Calculated properties

1. non-crystalline InGaZnO₄, O atom (bonded to 2 Ga and 1 Zn at 1.87 to 1.96 Å), pristine structure from quench run 8: r²SCAN (remark: such values missed their lab check; a learned potential made the glass) quadrupole coupling C_Q of ¹⁷O 4.96 MHz, field-gradient asymmetry η 0.51